{"compound": "Lu2O3", "space_group": "C2/m", "method": "PBE0", "clamped-ion dielectric permittivity ε(∞)": 3.65, "wavenumber of the lowest optical phonon at the Γ point [1/cm]": 55, "highest zone-centre vibrational frequency including the LO shift [1/cm]": 692, "measured": "Lu2O3 (Ia-3): electronic permittivity 4"}